Calculated properties

With r2SCAN ΔSCF, we obtain for a Ga atom (neighbours O at 1.86, 1.86 and 1.88 Å; H at 1.60 Å; nearest metal Ga at 3.02 Å; 1.6 Å from the defect) at an O vacancy holding two H (charge 0; as two H on metals; the missing O was bonded to 3 Ga; nearest metals Ga at 1.8 Å, Ga at 2.0 Å, Ga at 2.4 Å, Ga at 2.8 Å and Zn at 3.2 Å) in amorphous 1:4:1 indium-gallium-zinc oxide (remark: not checked against measurements; a learned potential made the glass) a Ga 2p core-level binding energy shift relative to the Ga average in the defect-free film of -0.01 eV.
Calculations on the As_N-v_N complex in wurtzite GaN (space group P63mc) (charge -1, atom: Ga with 2 N at 1.99 Å, 1 As at 2.33 Å and 1 Ga at 2.46 Å, 1.7 Å from the defect) with PBEsol ΔSCF on r2SCAN geometries (remark: such values missed their lab check, which had only other elements) yield a Ga 2p XPS chemical shift relative to the defect-free host of -0.89 eV.
Calculations on a Ga atom (bonded to 3 N at 1.93 to 1.95 Å; 1.9 Å from the defect's centre; 5.9 Å into the GaN from the interface at the Ga face (0001) of GaN) at an N vacancy (charge +1; 5.9 Å into the GaN from the interface at the N face (000-1) of GaN) in a stack of SiO2/GaN stack with interfaces on the polar GaN faces with PBEsol ΔSCF on HSE06 geometries (remark: atoms' shifts narrowly missed their lab check; one small model of the interface) yield a ΔBE (Ga 2p, same atom, with defect minus without) of 0.53 eV, a Ga 2p binding-energy shift excluding final-state screening, vs. the same atom with no defect of 0.93 eV and a contribution of final-state screening to the gallium 2p XPS shift compared with the same atom without the defect of -0.40 eV.
Calculations on a Ga atom (neighbours O at 1.83, 1.86, 1.87 and 1.88 Å; nearest metal Zn at 2.89 Å) in amorphous InGaZnO4 (cooled at 270 K/ps) (defect-free, quenched sample 4) with r2SCAN ΔSCF (remark: not checked against measurements; a learned potential made the glass) yield a Ga 2p core-level binding energy shift relative to the Ga average in the defect-free film of 0.16 eV.
Calculations on a Ga atom (neighbours O at 1.82, 1.82 and 1.88 Å; H at 1.64 Å; nearest metal Zn at 2.80 Å; 1.64 Å from the defect) at an O vacancy holding two H (charge 0; as two H on metals; the missing O was bonded to 2 Ga and 1 Zn; nearest metals Ga at 1.8 Å, Zn at 2.0 Å, Zn at 2.5 Å, Zn at 2.6 Å and Zn at 3.5 Å) in amorphous Ga-Zn oxide (Ga:Zn = 1:2) with HSE06 ΔSCF on r2SCAN geometries (remark: not checked against measurements; a learned potential made the glass; includes a lasting rearrangement of the glass) yield a Ga 2p core-level binding energy shift relative to the Ga average in the defect-free film of -0.16 eV.
Calculations on a Ga atom (with a share of the trapped electrons; neighbours O at 1.87, 1.88 and 1.95 Å; nearest metal Ga at 2.44 Å; 1.71 Å from the defect) at an O vacancy holding one H (charge -1; as H on metal; the missing O was bonded to 3 Ga; nearest metals Ga at 1.5 Å, Ga at 1.7 Å, Ga at 2.2 Å, Ga at 2.9 Å and Ga at 3.4 Å) in Ga2O3 in the amorphous phase with LAK ΔSCF on r2SCAN geometries (remark: not checked against measurements; a learned potential made the glass; metals trap two of the electrons, and in HSE06 such forms are almost never as stable as charge +1; includes a lasting rearrangement of the glass; without the cell's charged background, about 0.2 eV higher per unit of positive charge) yield a Ga 2p core-level binding energy shift relative to the Ga average in the defect-free film of -0.55 eV.
With r2SCAN ΔSCF on HSE06 geometries, we obtain for a Ga atom (bonded to 4 N at 1.95 to 1.97 Å; 3.7 Å from the defect's centre; 1.6 Å into the GaN from the interface at the N face (000-1) of GaN) at interstitial H (charge +1; 2.3 Å into the GaN from the interface at the N face (000-1) of GaN) in a stack of GaN(0001)–Al2O3 interface structure (remark: atoms' shifts narrowly missed their lab check; one small model of the interface; the glass has partly ordered) a ΔBE (Ga 2p, same atom, with defect minus without) of 0.30 eV.
With PBEsol ΔSCF on HSE06 geometries, we obtain for a Ga atom (bonded to 4 N at 1.95 to 1.96 Å; 6.0 Å into the Al0.25Ga0.75N from the interface at the Ga face (0001) of Al0.25Ga0.75N) in a stack of Al0.25Ga0.75N(0001)–Al2O3 interface structure (remark: atoms' shifts narrowly missed their lab check; one small model of the interface; the glass has partly ordered) a Ga 2p CLS vs. mean BE inside Al0.25Ga0.75N of 0.00 eV, an initial-state Ga 2p CLS (vs. Al0.25Ga0.75N interior average) of 0.00 eV and a final-state contribution to the Ga 2p core-level shift relative to the mean line inside the Al0.25Ga0.75N of 0.00 eV.